DFT results

compound	space group	system	method	remark	result
hydroxylated α-cristobalite SiO$_{2}$(101) (single silanols, 4.9 OH/nm²)	-	band of the C-C stretch of CH3 bonded to C (mixed with the rock of CH3 bonded to C; skeletal bend at C bonded to three C and O; the higher in wavenumber of 2 such; 2 modes per cell) at the reacting site after the step O-HfCl3* + tBuOH → O-HfCl2(OtBu)* + HCl (earlier: HfCl4 binds at O-H and loses Cl as HCl), slab model with a cell area of 1.6 nm²	DFT (PBEsol)	such values missed their lab check in r2SCAN+rVV10; the product may have lower forms	harmonic vibrational frequency (intensity-weighted average) 1229 cm-1
Si(100)-(2×1), with one OH and one H on each dimer, and every OH on the same side of the row	-	band of the Hf-O stretch of O bonded to Hf and Si (mixed with the motion of the slab's own bonds; Si-O stretch of O bonded to Hf and Si; one mode per cell) at the reacting site before the step O-H* + O-HfCl3* → (O)2HfCl2* + HCl (earlier: HfCl4 binds at O-H and loses Cl as HCl), 1.2 nm² cell	r2SCAN+rVV10	-	harmonic frequency 494 cm-1; harmonic frequency ω of the deuterated analog (D for H) 494 cm-1
β-Si3N4	P63/m	Ge on Si's site next to Si on N's site, charge +2, Cs symmetry, local vibrational mode: the 3rd highest of 3, mostly of atoms other than the defect's Si, in a phonon gap	DFT (r2SCAN)	its lab check passed, but had no case like this; may lie within the host's longitudinal optical band	harmonic vibrational frequency 760 cm-1; harmonic frequency with the defect's ²⁸Si replaced by ³⁰Si 760 cm-1
amorphous InGaZnO$_{4}$ with 6.9 OH/nm²	-	band of the bend of OH bonded to two Zn (mixed with the bend of OH bonded to Ga and In; the lower in wavenumber of 2 such; one mode per cell) at the reacting site before the step O-H* + O-AlMe2* → (O)2AlMe* + CH4 (earlier: AlMe3 monomer binds at O-H and loses Me as CH4), slab model with a cell area of 1.2 nm²	r2SCAN+rVV10	such values missed their lab check in r2SCAN+rVV10; one small patch, and a learned potential made the glass; noisy force constants	harmonic frequency 784 cm-1; harmonic frequency ω of the deuterated analog (D for H) 573 cm-1
adsorbate-free Ru(0001)	-	band of the skeletal bend at C bonded to O, two Ru and W (mixed with the skeletal bend at Ru bonded to C, O and 9 Ru; the 3rd highest in wavenumber of 3 such; one mode per cell) at the reacting site before the step W(CO)5* → W(CO)4* + CO* (earlier: W(CO)6 dissociates at its bond to CO), slab model with a cell area of 1.0 nm²	r2SCAN+rVV10	such values missed their lab check in r2SCAN+rVV10	harmonic frequency 354 cm-1
adsorbate-free Mo(110)	-	band of the C-H stretch of CH3 bonded to Mo and Si (the 3rd highest in wavenumber of 3 such; one mode per cell) at the reacting site after the step SiHMe3 → SiMe3* + H*, slab model with a cell area of 1.1 nm²	rev-vdW-DF2	such values missed their lab check in r2SCAN+rVV10; the product may have lower forms	harmonic frequency 2513 cm-1
Ir(111), with a quarter layer of O in fcc hollows (2×2)	-	band of the bend of CH bonded to two C and Ir (mixed with the C-C stretch of CH bonded to two C and Ir; the 3rd highest in wavenumber of 6 such; 2 modes per cell) at the reacting site after the step RuCp2 → Ru(C5H5)* + C5H5*, 1.0 nm² cell	r2SCAN+rVV10	such values missed their lab check in r2SCAN+rVV10; the product may have lower forms	harmonic vibrational frequency (intensity-weighted average) 1264 cm-1; harmonic frequency ω of the deuterated analog (D for H) 1069 cm-1
monoclinic HfO$_{2}$	-	complex formed by Si on the Hf site and W on the Hf site, charge +1, C1 symmetry, local vibrational mode: the 2nd highest of 2, mainly a stretch of O-Si	DFT (r2SCAN)	its lab check passed, but had no case like this	harmonic vibrational frequency 871 cm-1; harmonic frequency with the defect's ²⁸Si replaced by ³⁰Si 864 cm-1; ¹⁸O-labelled mode wavenumber in the harmonic approximation (label replacing one ¹⁶O at 1.66 Å from the Si of the defect) 844 cm-1
zinc-blende AlAs	-	complex formed by C on the As site and O on the As site, charge 0, Cs symmetry, local vibrational mode: the 2nd highest of 12 found about its light atoms	DFT (r2SCAN)	further local modes may be missing	harmonic vibrational frequency 602 cm-1; harmonic vibrational frequency (64-site supercell, single k-point) 609 cm-1; harmonic frequency with ¹³C substituted for ¹²C at the defect C atom 583 cm-1
(0001)-oriented SiC (4H polytype) with one OH bonded to each uppermost silicon atom	-	band of the symmetric C-H stretch of CH3 bonded to N (6 modes per cell) at the reacting site after the step O-H* + Hf(NMe2)4 → O-Hf(NMe2)3* + HNMe2, slab model with a cell area of 1.0 nm²	rev-vdW-DF2	an idealized termination; the product may have lower forms	harmonic vibrational frequency (intensity-weighted average) 2855 cm-1
B4 ZnO	-	complex formed by N on the O site and Sn on the Zn site, charge +1, Cs symmetry, local vibrational mode: the only one found about its light atoms, mainly a stretch of Sn-N	RPBE at r2SCAN's lattice	its lab check passed, but had no case like this	harmonic vibrational frequency 705 cm-1